Simulation summary

When monoclinic NiMn2Te3 (nickel manganese telluride) in P2_1/m, monoclinic is calculated with r²SCAN+rVV10, the cell volume per atom is 24.6 Å^3/atom.
When rhombohedral Cu6RhF12 (copper rhodium fluoride) in R-3, rhombohedral is calculated with DFT-r2SCAN, the cell volume per atom is 11.7 Å^3/atom.